Calculated properties

[r2SCAN+U shifted to the HSE06 gap] Li6Co2O7 [P-1, #2]: refractive index (589 nm, 20° from c) = 2.48, n (λ = 589 nm, E at 49° to a) = 2.65, n (λ = 589 nm, E at 47° to b) = 2.94